r2SCAN predicts that tetragonal Ba4Zr3TiO12 in I4mm has a nearest-neighbour bond length d(Ti–O) of 1.92 angstrom, a nearest-neighbour bond length d(Zr–O) of 2.06 angstrom and a nearest-neighbour bond length d(Ba–O) of 2.91 angstrom.
r2SCAN+rVV10 gives a hole trapped by its own lattice distortion in triclinic Rb3GePSe7 in P-1 an energy gain upon self-trapping of 0.20 eV, a level position above the VBM of 0.76 eV and a lattice distortion energy of 0.56 eV.